Relaxed structures from a DFT study of CH3CH adsorbed on Al-terminated D023-ZrAl3(110)

They can include metastable forms and reference structures, such as a clean host or a free molecule. Learned potentials proposed many of the starting structures, and made any amorphous part.

A slab (Al66C2H4Zr18), relaxed in rev-vdW-DF2 with the first 48 atoms held:
90
Lattice="12.1265 0 0 -0.2084 12.1247 0 0 0 25" pbc="T T F"
Al 6.063 0 6
Al 0.993 1.01 6
Al 8.05 2.021 6
Al 2.979 3.031 6
Al 10.036 4.042 6
Al 4.966 5.052 6
Al -0.104 6.062 6
Al 6.952 7.073 6
Al 1.882 8.083 6
Al 8.938 9.094 6
Al 3.869 10.104 6
Al 10.925 11.114 6
Al 3.529 0.505 7.417
Zr 10.662 1.439 7.417
Zr 5.437 2.602 7.417
Al 0.444 3.537 7.417
Al 7.502 4.546 7.417
Zr 2.508 5.481 7.417
Zr 9.41 6.644 7.417
Al 4.416 7.579 7.417
Al 11.474 8.588 7.417
Zr 6.481 9.523 7.417
Zr 1.256 10.685 7.417
Al 8.389 11.62 7.417
Al 6.063 0 8.834
Al 0.993 1.01 8.834
Al 8.05 2.021 8.834
Al 2.979 3.031 8.834
Al 10.036 4.042 8.834
Al 4.966 5.052 8.834
Al -0.104 6.062 8.834
Al 6.952 7.073 8.834
Al 1.882 8.083 8.834
Al 8.938 9.094 8.834
Al 3.869 10.104 8.834
Al 10.925 11.114 8.834
Zr 3.451 0.581 10.25
Al 10.584 1.516 10.25
Al 5.515 2.525 10.25
Zr 0.522 3.46 10.25
Zr 7.423 4.623 10.25
Al 2.43 5.558 10.25
Al 9.488 6.567 10.25
Zr 4.495 7.502 10.25
Zr 11.396 8.665 10.25
Al 6.403 9.599 10.25
Al 1.334 10.608 10.25
Zr 8.467 11.543 10.25
Al 8.057 2.014 11.587
Al 10.036 4.041 11.584
Al 12.016 6.068 11.588
Al 1.876 8.089 11.588
Al 3.869 10.104 11.585
Al 5.862 12.118 11.587
Al 1.003 1.02 11.723
Al 2.969 3.019 11.721
Al 4.977 5.062 11.721
Al 6.943 7.063 11.723
Al 8.96 9.117 11.758
Al 10.902 11.092 11.758
Zr 10.663 1.448 13.047
Zr 9.411 6.637 13.048
Zr 6.472 9.522 13.047
Zr 1.263 10.685 13.048
Zr 5.458 2.582 13.053
Zr 2.49 5.499 13.05
Al 11.419 8.642 13.319
Al 8.436 11.574 13.306
Al 3.471 0.569 13.417
Al 0.511 3.482 13.417
Al 7.436 4.603 13.417
Al 4.473 7.512 13.417
Al 8.069 2.023 14.249
Al 10.038 4.043 14.227
Al 12.008 6.063 14.248
Al 1.881 8.097 14.248
Al 3.867 10.102 14.227
Al 5.853 12.105 14.249
Al 1.018 1.036 14.543
Al 2.979 3.03 14.529
Al 4.968 5.053 14.53
Al 6.928 7.048 14.543
Al 8.89 9.041 14.688
Al 10.977 11.164 14.688
C 9.9 10.135 16.025
H 10.597 9.45 16.545
H 8.374 11.637 16.509
C 9.069 10.951 17.023
H 8.455 10.308 17.678
H 9.701 11.572 17.681

A slab (Al66C2H4Zr18), relaxed in rev-vdW-DF2 with the first 48 atoms held:
90
Lattice="12.1265 0 0 -0.2084 12.1247 0 0 0 25" pbc="T T F"
Al 6.063 0 6
Al 0.993 1.01 6
Al 8.05 2.021 6
Al 2.979 3.031 6
Al 10.036 4.042 6
Al 4.966 5.052 6
Al -0.104 6.062 6
Al 6.952 7.073 6
Al 1.882 8.083 6
Al 8.938 9.094 6
Al 3.869 10.104 6
Al 10.925 11.114 6
Al 3.529 0.505 7.417
Zr 10.662 1.439 7.417
Zr 5.437 2.602 7.417
Al 0.444 3.537 7.417
Al 7.502 4.546 7.417
Zr 2.508 5.481 7.417
Zr 9.41 6.644 7.417
Al 4.416 7.579 7.417
Al 11.474 8.588 7.417
Zr 6.481 9.523 7.417
Zr 1.256 10.685 7.417
Al 8.389 11.62 7.417
Al 6.063 0 8.834
Al 0.993 1.01 8.834
Al 8.05 2.021 8.834
Al 2.979 3.031 8.834
Al 10.036 4.042 8.834
Al 4.966 5.052 8.834
Al -0.104 6.062 8.834
Al 6.952 7.073 8.834
Al 1.882 8.083 8.834
Al 8.938 9.094 8.834
Al 3.869 10.104 8.834
Al 10.925 11.114 8.834
Zr 3.451 0.581 10.25
Al 10.584 1.516 10.25
Al 5.515 2.525 10.25
Zr 0.522 3.46 10.25
Zr 7.423 4.623 10.25
Al 2.43 5.558 10.25
Al 9.488 6.567 10.25
Zr 4.495 7.502 10.25
Zr 11.396 8.665 10.25
Al 6.403 9.599 10.25
Al 1.334 10.608 10.25
Zr 8.467 11.543 10.25
Al 8.045 2.022 11.583
Al 10.036 4.051 11.643
Al 12.013 6.062 11.638
Al 1.881 8.088 11.583
Al 3.872 10.106 11.583
Al 5.852 12.121 11.583
Al 1.005 1.029 11.715
Al 2.961 3.019 11.715
Al 4.986 5.066 11.722
Al 6.954 7.053 11.722
Al 8.959 9.092 11.723
Al 10.911 11.094 11.721
Zr 10.651 1.438 13.041
Zr 5.426 2.584 13.04
Zr 2.509 5.492 13.041
Zr 6.481 9.523 13.048
Zr 1.275 10.697 13.04
Zr 9.442 6.614 13.13
Al 3.456 0.576 13.436
Al 0.502 3.48 13.358
Al 7.429 4.572 13.382
Al 4.488 7.512 13.399
Al 11.445 8.663 13.382
Al 8.456 11.55 13.398
Al 8.007 1.979 14.235
Al 1.922 8.126 14.235
Al 3.88 10.109 14.233
Al 5.849 12.113 14.233
Al 9.965 3.884 14.332
Al 0.046 6.138 14.322
Al 0.988 1.04 14.546
Al 2.95 3.036 14.546
Al 4.971 5.053 14.536
Al 6.926 7.045 14.531
Al 8.965 9.122 14.532
Al 10.924 11.11 14.537
C 10.56 5.511 15.327
H 9.736 6.301 15.311
C 10.803 5.309 16.842
H 11.583 4.552 17.02
H 11.131 6.24 17.337
H 9.891 4.968 17.363

A slab (Al66C2H4Zr18), relaxed in rev-vdW-DF2 with the first 48 atoms held:
90
Lattice="12.1265 0 0 -0.2084 12.1247 0 0 0 25" pbc="T T F"
Al 6.063 0 6
Al 0.993 1.01 6
Al 8.05 2.021 6
Al 2.979 3.031 6
Al 10.036 4.042 6
Al 4.966 5.052 6
Al -0.104 6.062 6
Al 6.952 7.073 6
Al 1.882 8.083 6
Al 8.938 9.094 6
Al 3.869 10.104 6
Al 10.925 11.114 6
Al 3.529 0.505 7.417
Zr 10.662 1.439 7.417
Zr 5.437 2.602 7.417
Al 0.444 3.537 7.417
Al 7.502 4.546 7.417
Zr 2.508 5.481 7.417
Zr 9.41 6.644 7.417
Al 4.416 7.579 7.417
Al 11.474 8.588 7.417
Zr 6.481 9.523 7.417
Zr 1.256 10.685 7.417
Al 8.389 11.62 7.417
Al 6.063 0 8.834
Al 0.993 1.01 8.834
Al 8.05 2.021 8.834
Al 2.979 3.031 8.834
Al 10.036 4.042 8.834
Al 4.966 5.052 8.834
Al -0.104 6.062 8.834
Al 6.952 7.073 8.834
Al 1.882 8.083 8.834
Al 8.938 9.094 8.834
Al 3.869 10.104 8.834
Al 10.925 11.114 8.834
Zr 3.451 0.581 10.25
Al 10.584 1.516 10.25
Al 5.515 2.525 10.25
Zr 0.522 3.46 10.25
Zr 7.423 4.623 10.25
Al 2.43 5.558 10.25
Al 9.488 6.567 10.25
Zr 4.495 7.502 10.25
Zr 11.396 8.665 10.25
Al 6.403 9.599 10.25
Al 1.334 10.608 10.25
Zr 8.467 11.543 10.25
Al 8.064 2.013 11.589
Al 10.044 4.027 11.589
Al -0.102 6.058 11.58
Al 1.882 8.096 11.584
Al 3.856 10.104 11.584
Al 5.859 12.123 11.58
Al 1.006 1.025 11.742
Al 2.972 3.03 11.724
Al 4.983 5.064 11.713
Al 6.941 7.055 11.713
Al 8.94 9.101 11.724
Al 10.911 11.102 11.742
Zr 5.465 2.593 13.042
Zr 2.509 5.524 13.032
Zr 9.419 6.615 13.042
Zr 6.438 9.521 13.032
Zr 1.275 10.666 13.014
Zr 10.718 1.385 13.184
Al 0.512 3.547 13.328
Al 8.38 11.552 13.328
Al 3.485 0.566 13.397
Al 7.45 4.597 13.413
Al 4.476 7.52 13.418
Al 11.412 8.63 13.397
Al 8.052 2.013 14.245
Al 10.044 4.039 14.246
Al -0.097 6.072 14.245
Al 1.879 8.105 14.236
Al 3.846 10.107 14.236
Al 5.844 12.118 14.245
Al 3.018 3.096 14.535
Al 4.985 5.067 14.535
Al 6.937 7.053 14.535
Al 8.874 9.053 14.536
Al 1.125 1.241 14.572
Al 10.696 10.977 14.572
C 11.696 0.421 15.563
H 0.113 11.818 15.968
H 9.894 0.977 16.704
C 10.986 1.119 16.742
H 11.158 2.208 16.738
H 11.338 0.73 17.71

A slab (Al66C2H4Zr18), relaxed in rev-vdW-DF2 with the first 48 atoms held:
90
Lattice="12.1265 0 0 -0.2084 12.1247 0 0 0 25" pbc="T T F"
Al 6.063 0 6
Al 0.993 1.01 6
Al 8.05 2.021 6
Al 2.979 3.031 6
Al 10.036 4.042 6
Al 4.966 5.052 6
Al -0.104 6.062 6
Al 6.952 7.073 6
Al 1.882 8.083 6
Al 8.938 9.094 6
Al 3.869 10.104 6
Al 10.925 11.114 6
Al 3.529 0.505 7.417
Zr 10.662 1.439 7.417
Zr 5.437 2.602 7.417
Al 0.444 3.537 7.417
Al 7.502 4.546 7.417
Zr 2.508 5.481 7.417
Zr 9.41 6.644 7.417
Al 4.416 7.579 7.417
Al 11.474 8.588 7.417
Zr 6.481 9.523 7.417
Zr 1.256 10.685 7.417
Al 8.389 11.62 7.417
Al 6.063 0 8.834
Al 0.993 1.01 8.834
Al 8.05 2.021 8.834
Al 2.979 3.031 8.834
Al 10.036 4.042 8.834
Al 4.966 5.052 8.834
Al -0.104 6.062 8.834
Al 6.952 7.073 8.834
Al 1.882 8.083 8.834
Al 8.938 9.094 8.834
Al 3.869 10.104 8.834
Al 10.925 11.114 8.834
Zr 3.451 0.581 10.25
Al 10.584 1.516 10.25
Al 5.515 2.525 10.25
Zr 0.522 3.46 10.25
Zr 7.423 4.623 10.25
Al 2.43 5.558 10.25
Al 9.488 6.567 10.25
Zr 4.495 7.502 10.25
Zr 11.396 8.665 10.25
Al 6.403 9.599 10.25
Al 1.334 10.608 10.25
Zr 8.467 11.543 10.25
Al 6.077 0 11.628
Al 8.05 2.007 11.628
Al 10.033 4.049 11.586
Al -0.104 6.065 11.582
Al 1.879 8.083 11.582
Al 3.861 10.107 11.586
Al 1.008 1.028 11.719
Al 2.987 3.01 11.727
Al 4.987 5.045 11.727
Al 6.935 7.058 11.719
Al 8.946 9.117 11.714
Al 10.902 11.106 11.714
Zr 10.663 1.464 13.04
Zr 2.5 5.489 13.043
Zr 9.421 6.668 13.039
Zr 6.456 9.522 13.04
Zr 1.232 10.674 13.04
Zr 5.506 2.534 13.131
Al 8.41 11.6 13.295
Al 3.426 0.553 13.393
Al 0.524 3.478 13.406
Al 7.452 4.647 13.393
Al 4.477 7.5 13.406
Al 11.386 8.675 13.442
Al 10.088 4.111 14.235
Al -0.098 6.08 14.232
Al 1.865 8.077 14.231
Al 3.8 10.052 14.235
Al 8.186 2.2 14.325
Al 5.677 11.987 14.323
Al 0.989 1.021 14.536
Al 2.975 3.019 14.531
Al 4.978 5.057 14.531
Al 6.942 7.077 14.536
Al 8.915 9.157 14.543
Al 10.861 11.137 14.543
C 6.667 1.396 15.38
H 7.42 0.645 15.731
C 6.015 2.041 16.617
H 6.164 3.133 16.645
H 4.925 1.877 16.65
H 6.439 1.625 17.546
